Computed values

* Ag diffusion in bulk hcp Ru: r²SCAN (remark: this method missed its lab check) migration barrier of the pair of substitutional Ag and a vacancy on Ru sites 2.36 eV